Computed values

DFT (PBE) run on Pd5Ni3Cu2C2 [F-43m] finished: cell parameter a = 10.51 angstrom
PET-OMat-S (machine-learned potential) run on CoPtNi6 [P4/mmm, No. 123] finished: G_VRH = 90.62 GPa, aggregate Young's modulus Y (VRH) = 236.6 GPa, C11 = 277.4 GPa, C12 = 163.8 GPa, C13 = 166.0 GPa, C33 = 279.0 GPa
DFT (PBEsol) run on YSc5N6 [Pmmm, No. 47], (001) biaxial strain, ε∥ = +1.6%, ε⊥ = 0 finished: elastic strain energy = 8.723 meV per atom, average in-plane normal stress (+ tensile, − compressive) = 7.486 GPa
r2SCAN meta-GGA run on MnVN2Br2 [P-6m2], +0.75% biaxial strain in the (0001) plane finished: net magnetic moment μ = 0.97 μB per atom
PET-OMat-S (machine-learned potential) run on Co6MnO8 [Fm-3m, No. 225] (remark: not the ground state) finished: softest optical mode frequency at q = 0 (negative if unstable) = 112.9 cm⁻¹
HSE06 hybrid DFT run on 2H delafossite CuAlO2, under biaxial strain of +1% in the (0001) plane finished: calculated Eg = 3.51 eV
DFT (PBE) run on ZrSe2, sheet finished: avg. NN distance rNN = 2.706 angstrom, z_max − z_min of the atomic positions = 3.167 angstrom, cell parameter a = 3.800 angstrom, ⟨dNN⟩ (Zr site, 6-fold coordination) = 2.706 angstrom
PET-OMAD-S (machine-learned potential) run on NbWTe4, free-standing 2D crystal, isotropic in-plane strain of +1.5% (remark: without LO-TO splitting) finished: highest-frequency Γ mode without LO–TO splitting = 258 cm⁻¹
DFT-LDA run on Zn6B2C3O3 [Pmm2, No. 25], at 3 GPa finished: density of states within about 0.4 eV of the Fermi energy = 0.189 states/eV per atom
DFT (PBEsol) run on Sr2AlNbO6 [P4/mmm, No. 123], under biaxial strain of -3% in the (100) plane finished: elastic strain energy = 27.89 meV per atom, average in-plane normal stress (+ tensile, − compressive) = -13.08 GPa
DFT-LDA run on Ga7AlP8 [P3m1, No. 156] finished: calculated smallest direct gap = 1.265 eV
r2SCAN meta-GGA run on Co4GeSi3 [R3] finished: cell parameter a = 6.254 angstrom, c-axis lattice parameter = 7.713 angstrom, density ρ = 7.486 g cm⁻³, avg. NN distance rNN = 2.310 angstrom, minimum distance from Ge to its nearest neighbors = 2.344 angstrom, longest Ge bond length in the first coordination shell = 2.757 angstrom
vdW-DF-cx run on Mo2SSe3, free-standing 2D crystal, uniaxial strain εxx = -3%, x ∥ shortest lattice vector (remark: doubtful) finished: valence band maximum below the vacuum level = 5.35 eV
HSE06 hybrid DFT run on PtAsF, free-standing 2D crystal, uniaxial strain εyy = +1.5%, y in-plane and ⊥ shortest lattice vector finished: calculated smallest direct gap = 3.033 eV
r²SCAN+D3(BJ)-ATM run on CaZnC2O6 [R-3] (remark: without LO-TO splitting) finished: highest-frequency Γ mode without LO–TO splitting = 1430 cm⁻¹
WC run on HfMoN2 [P-6, No. 174], under uniaxial strain of +2% in the [0001] direction finished: density of states within about 0.4 eV of the Fermi energy = 0.205 states/eV per atom, elastic strain energy = 7.456 meV per atom, uniaxial stress (tension positive) = 10.25 GPa
DFT (PBEsol) run on NbZrTi2Si4 [Pmmm], +1.6% uniaxial strain along [001] finished: volume = 15.4 Å³/atom
DFT-LDA run on ZnHgTe2 [R3m, No. 160], under biaxial strain of +2% in the (0001) plane finished: softest optical mode frequency at q = 0 (negative if unstable) = 29.20 cm⁻¹
PET-OMAD-S (machine-learned potential) run on YScGa2N4 [Cm, No. 8] finished: ΔEf = -1.00 eV/atom
DFT (PBEsol) run on MgZnO2 [P3m1] finished: volume = 11.9 Å³/atom
r2SCAN meta-GGA run on Heusler LuCu2In [Fm-3m, No. 225] finished: density of states within about 0.2 eV of the Fermi energy = 0.314 states/eV per atom, ⟨vF⟩ = 7.348 10⁵ m/s
DFT (PBEsol) run on AuLiI2 [R3m] finished: ΔEf = -0.70 eV/atom
PET-OMAD-S+D3(BJ) (machine-learned potential) run on Ga2AlP3 [I-4m2, No. 119] finished: G_VRH = 43.93 GPa, aggregate Young's modulus Y (VRH) = 112.5 GPa, C11 = 153.5 GPa, C12 = 36.09 GPa, C13 = 65.82 GPa, C33 = 124.2 GPa
HSE06 hybrid DFT run on BaCaMg4P4 [P2/m, No. 10], in the unit cell of BaCaMg4As4 finished: calculated smallest direct gap = 2.012 eV
DFT-LDA run on TeSe [P3221, No. 154], (0001) biaxial strain, ε∥ = +1.6%, ε⊥ = 0 finished: calculated smallest direct gap = 0.207 eV; vs experiment: unstrained Se0.5Te0.5 (alloy, P3121): optical gap 0.75 eV (approximate, nominal composition, optical absorption)
PET-MAD-S 1.6 (machine-learned potential) run on gamma-Ge3N4 [Fd-3m, No. 227], at 6 GPa finished: volume = 9.6 Å³/atom
MACE-MPA-0 (machine-learned potential) run on ZnNiPCl [I-4m2] finished: C44 = 7.27 GPa, ν_VRH = 0.430
vdW-DF-cx run on InGaS2 [P-6m2, No. 187], under uniaxial strain of -0.75% in the [1-100] direction finished: mh* (harmonic average over directions) = 0.356 m_0
DFT (PBEsol) run on AlN, free-standing 2D crystal, uniaxial strain εxx = +0.8%, x ∥ shortest lattice vector finished: E_vac − E_CBM = 2.46 eV
DFT-LDA run on LiP2VSe6 [C2, No. 5] finished: net magnetic moment μ = 0.20 μB per atom
DFT (PBE) run on Sr2HfNbO6 [P4/mmm] (remark: doubtful: it includes the strain energy of another functional's geometry) finished: ΔEf = -3.15 eV/atom
DFT (PBEsol) run on SrZn2Ag [P4/mmm, No. 123] finished: C13 = 42.06 GPa, C33 = 87.27 GPa, C44 = 26.07 GPa, ν_VRH = 0.335